* SrMgO2 (Pnma), (001) surface, 10.8 Å film: DFT (PBEsol) electron affinity χ 2.70 eV
* Pb3S2Se(11-20) surface (P-3m1), d_slab = 8.4 Å: DFT (PBE) electron affinity χ 3.29 eV
* Hf3SnSe2S6 (C2/m), nanosheet, 1 monolayer: r2SCAN+rVV10 electron affinity χ 6.26 eV
* SnZnSi2O6(001) surface (C2/c), d_slab = 7.7 Å: DFT (PBEsol) electron affinity χ 3.53 eV